r2SCAN meta-GGA predicts that TiMo2B2 (P4/mbm) has an imaginary dielectric function ε2 (interband only) at 0.5 eV of 52, an imaginary dielectric function ε2 (interband only) at 0.75 eV of 58, an imaginary dielectric function ε2 (interband only) at 1 eV of 48, an imaginary dielectric function ε2 (interband only) at 1.25 eV of 33, an imaginary dielectric function ε2 (interband only) at 1.5 eV of 29 and an imaginary dielectric function ε2 (interband only) at 2 eV of 30.

r2SCAN meta-GGA predicts that VWPd6 (P-6m2) has an imaginary dielectric function ε2 (interband only) at 0.5 eV of 96, an imaginary dielectric function ε2 (interband only) at 0.75 eV of 43, an imaginary dielectric function ε2 (interband only) at 1 eV of 36, an imaginary dielectric function ε2 (interband only) at 1.25 eV of 39, an imaginary dielectric function ε2 (interband only) at 1.5 eV of 43 and an imaginary dielectric function ε2 (interband only) at 2 eV of 32.

r²SCAN+rVV10 predicts that MgAu4Bi5 (C2/m) has an imaginary dielectric function ε2 (interband only) at 0.5 eV of 66, an imaginary dielectric function ε2 (interband only) at 0.75 eV of 61, an imaginary dielectric function ε2 (interband only) at 1 eV of 51, an imaginary dielectric function ε2 (interband only) at 1.25 eV of 43, an imaginary dielectric function ε2 (interband only) at 1.5 eV of 39 and an imaginary dielectric function ε2 (interband only) at 2 eV of 26.

r2SCAN meta-GGA predicts that Ca2Cu3GaAl4 (P-4m2) has an imaginary dielectric function ε2 (interband only) at 0.5 eV of 82, an imaginary dielectric function ε2 (interband only) at 0.75 eV of 44, an imaginary dielectric function ε2 (interband only) at 1 eV of 23, an imaginary dielectric function ε2 (interband only) at 1.25 eV of 16, an imaginary dielectric function ε2 (interband only) at 1.5 eV of 17 and an imaginary dielectric function ε2 (interband only) at 2 eV of 13.

r2SCAN meta-GGA gives Ca2CuZn6 (P-3m1) an imaginary dielectric function ε2 (interband only) at 0.5 eV of 121, an imaginary dielectric function ε2 (interband only) at 0.75 eV of 74, an imaginary dielectric function ε2 (interband only) at 1 eV of 49, an imaginary dielectric function ε2 (interband only) at 1.25 eV of 40, an imaginary dielectric function ε2 (interband only) at 1.5 eV of 28 and an imaginary dielectric function ε2 (interband only) at 2 eV of 12.

r2SCAN meta-GGA predicts that MgHf5Ir6 (Immm) has an imaginary dielectric function ε2 (interband only) at 0.5 eV of 30, an imaginary dielectric function ε2 (interband only) at 0.75 eV of 29, an imaginary dielectric function ε2 (interband only) at 1 eV of 23, an imaginary dielectric function ε2 (interband only) at 1.25 eV of 21, an imaginary dielectric function ε2 (interband only) at 1.5 eV of 20 and an imaginary dielectric function ε2 (interband only) at 2 eV of 18.

r2SCAN meta-GGA predicts that SrRhO3 (Cmcm) has an imaginary dielectric function ε2 (interband only) at 3 eV of 6.0 and an imaginary dielectric function ε2 (interband only) at 5 eV of 7.8.

r2SCAN meta-GGA predicts that Ba2MgAu6Si (R-3m) has an imaginary dielectric function ε2 (interband only) at 0.5 eV of 60, an imaginary dielectric function ε2 (interband only) at 0.75 eV of 43, an imaginary dielectric function ε2 (interband only) at 1 eV of 35, an imaginary dielectric function ε2 (interband only) at 1.25 eV of 29, an imaginary dielectric function ε2 (interband only) at 1.5 eV of 19 and an imaginary dielectric function ε2 (interband only) at 2 eV of 11.

r2SCAN meta-GGA predicts that CaMg5Pt2 (Immm) has an imaginary dielectric function ε2 (interband only) at 3 eV of 4.9 and an imaginary dielectric function ε2 (interband only) at 5 eV of 2.9.

r2SCAN meta-GGA gives LaRhGa2 (Cmmm) an imaginary dielectric function ε2 (interband only) at 0.5 eV of 45, an imaginary dielectric function ε2 (interband only) at 0.75 eV of 44, an imaginary dielectric function ε2 (interband only) at 1 eV of 34, an imaginary dielectric function ε2 (interband only) at 1.25 eV of 25, an imaginary dielectric function ε2 (interband only) at 1.5 eV of 16 and an imaginary dielectric function ε2 (interband only) at 2 eV of 13.

r2SCAN meta-GGA predicts that Ca3Cu2Al7 (R-3m) has an imaginary dielectric function ε2 (interband only) at 0.5 eV of 85, an imaginary dielectric function ε2 (interband only) at 0.75 eV of 46, an imaginary dielectric function ε2 (interband only) at 1 eV of 33, an imaginary dielectric function ε2 (interband only) at 1.25 eV of 29, an imaginary dielectric function ε2 (interband only) at 1.5 eV of 24 and an imaginary dielectric function ε2 (interband only) at 2 eV of 21.

r2SCAN meta-GGA predicts that Ta4NiPt (P4/mcc) has an imaginary dielectric function ε2 (interband only) at 0.5 eV of 70, an imaginary dielectric function ε2 (interband only) at 0.75 eV of 48, an imaginary dielectric function ε2 (interband only) at 1 eV of 40, an imaginary dielectric function ε2 (interband only) at 1.25 eV of 40, an imaginary dielectric function ε2 (interband only) at 1.5 eV of 34 and an imaginary dielectric function ε2 (interband only) at 2 eV of 23.